Simulation summary

DFT (r2SCAN) run on AgPS in Pnma, biaxially strained by +2.4% in the (001) plane finished: lowest optical phonon at the zone centre (negative if imaginary) = 20.46 cm⁻¹
PET-OMat-S (machine-learned potential) run on MgLaAlPb₂ in P3m1 finished: lowest optical phonon at the zone centre (negative if imaginary) = 49.94 cm⁻¹
DFT (r2SCAN) run on InGaAl4P6 in P3m1, -2% biaxial strain in the (0001) plane finished: lowest optical phonon at the zone centre (negative if imaginary) = 47.35 cm⁻¹, mean electronic relative permittivity = 7.944, long-wavelength refractive index (mean over directions) = 2.818, birefringence (extraordinary less ordinary index) = 0.054
hybrid DFT (HSE06) run on Ti₅In in P-62m, biaxially strained by +1% in the (0001) plane finished: lowest optical phonon at the zone centre (negative if imaginary) = 110.1 cm⁻¹
MACE-MPA-0 (machine-learned potential) run on Al3B2NAs4 in R3m finished: lowest optical phonon at the zone centre (negative if imaginary) = 47.85 cm⁻¹
HSEsol run on Pt2Al3 in I4/mmm, on the lattice of Ru2Al3 finished: lowest optical phonon at the zone centre (negative if imaginary) = 84.49 cm⁻¹
DFT (PBEsol) run on chalcopyrite ZnSnSb₂ finished: lowest optical phonon at the zone centre (negative if imaginary) = 43.25 cm⁻¹
DFT (r2SCAN) run on LaNaSeTe in R-3m finished: lowest optical phonon at the zone centre (negative if imaginary) = 47.68 cm⁻¹
DFT (PBEsol) run on Ta₅Pt in C2/m finished: lowest optical phonon at the zone centre (negative if imaginary) = 103.2 cm⁻¹
DFT-LDA run on CdGaAsSe in R3m finished: lowest optical phonon at the zone centre (negative if imaginary) = 40.94 cm⁻¹
SevenNet-0 (machine-learned potential) run on Ca₂MgRh₂ in Immm (remark: doubtful: it relaxed to a cell whose proportions differ from the given one's by over 8%) finished: lowest optical phonon at the zone centre (negative if imaginary) = 116.2 cm⁻¹
DFT-LDA run on Zn₅Ag in P4/mmm finished: lowest optical phonon at the zone centre (negative if imaginary) = 68.37 cm⁻¹
DFT-LDA run on RbCsPtC2 in P3m1 finished: lowest optical phonon at the zone centre (negative if imaginary) = 34.16 cm⁻¹
DFT (r2SCAN) run on InAl₃P₂As₂ in R3m, at 6 gigapascals finished: lowest optical phonon at the zone centre (negative if imaginary) = 48.49 cm⁻¹, mean electronic relative permittivity = 8.091, long-wavelength refractive index (mean over directions) = 2.844, birefringence (extraordinary less ordinary index) = 0.029
DFT (r2SCAN) run on Ta₂NbWS₆ in R3 finished: lowest optical phonon at the zone centre (negative if imaginary) = 52.76 cm⁻¹
DFT (PBEsol) run on Ag3Ga in Pm-3m, -0.8% biaxial strain in the (111) plane finished: lowest optical phonon at the zone centre (negative if imaginary) = 90.50 cm⁻¹
hybrid DFT (HSE06) run on MgCdSTe in P3m1 finished: lowest optical phonon at the zone centre (negative if imaginary) = 43.01 cm⁻¹
DFT (r2SCAN) run on TiSiO₄ in Cmmm, +4.5% shear deformation between [010] and [001] finished: lowest optical phonon at the zone centre (negative if imaginary) = 151.1 cm⁻¹, mean lattice thermal conductivity at 300 K = 26.21 W/(m K), mean lattice thermal conductivity at 300 K with a single isotope of each element = 26.42 W/(m K)
PBEsol+U+D4 run on Cd₃Se₂Te in P3m1 finished: lowest optical phonon at the zone centre (negative if imaginary) = 25.14 cm⁻¹
hybrid DFT (HSE06) run on AuGeAs₂ in C2/m, biaxially strained by +1.5% in the (010) plane finished: lowest optical phonon at the zone centre (negative if imaginary) = -66.33 cm⁻¹
MACE-MPA-0 (machine-learned potential) run on LiZn₂AlO₄ in I-42m finished: lowest optical phonon at the zone centre (negative if imaginary) = 153.3 cm⁻¹
DFT (PBEsol) run on Pd₂AuCu in P4/mmm finished: lowest optical phonon at the zone centre (negative if imaginary) = 92.36 cm⁻¹, resistivity from phonons at 300 K (in the basal plane) = 2.903 μΩ cm, resistivity from phonons at 300 K (along c) = 3.385 μΩ cm, electron-phonon coupling constant λ = 0.138, electrons' mean free path at 300 K = 35.38 nm
DFT (r2SCAN) run on BeCdSeTe in Pmm2, biaxially strained by +1% in the (100) plane finished: lowest optical phonon at the zone centre (negative if imaginary) = 67.45 cm⁻¹
r2SCAN+D3(BJ) run on BF₂ in P2₁/c, at 2 gigapascals finished: lowest optical phonon at the zone centre (negative if imaginary) = 41.64 cm⁻¹
SevenNet-0 (machine-learned potential) run on MnNiO₂ in Cmmm, at 8 gigapascals finished: lowest optical phonon at the zone centre (negative if imaginary) = -126.5 cm⁻¹
DFT (PBEsol) run on AlInGa₂As₃Sb in Amm2, biaxially strained by +3% in the (001) plane finished: lowest optical phonon at the zone centre (negative if imaginary) = 31.63 cm⁻¹
DFT (r2SCAN) run on MgZn₃S₂Te₂ in C2, uniaxially strained by -0.8% along [100] finished: lowest optical phonon at the zone centre (negative if imaginary) = 69.40 cm⁻¹
rVV10 run on SbF3 in Ama2, at 1.5 GPa (remark: doubtful: it relaxed to a cell whose proportions differ from the given one's by over 8%) finished: lowest optical phonon at the zone centre (negative if imaginary) = 60.42 cm⁻¹
DFT (PBEsol) run on LiCuS in P-6m2 finished: lowest optical phonon at the zone centre (negative if imaginary) = 129.7 cm⁻¹
hybrid DFT (HSE06) run on zincblende AlSb, biaxially strained by -3.6% in the (001) plane finished: lowest optical phonon at the zone centre (negative if imaginary) = 330.4 cm⁻¹
SG4 run on HfCu₂ in P6/mmm, biaxially strained by +1.5% in the (0001) plane finished: lowest optical phonon at the zone centre (negative if imaginary) = 111.6 cm⁻¹
AM05 run on Sc₂ZrIn in P4/mmm finished: lowest optical phonon at the zone centre (negative if imaginary) = 107.2 cm⁻¹